Q: What does r²SCAN give for GaNbTaB in Cm?
A: The mean distance from Ta to its 3 nearest neighbours is 2.224 Å and the mean distance from Nb to its 3 nearest neighbours is 2.228 Å.